{"compound": "P-3m1 CaCd2Sb2(10-11) on F-43m InSb(110), fit 3", "method": "r2SCAN+rVV10 with HSE06 band edges", "VBO (CaCd2Sb2 relative to InSb) [eV]": 0.166, "CBO (CaCd2Sb2 relative to InSb) [eV]": 0.657}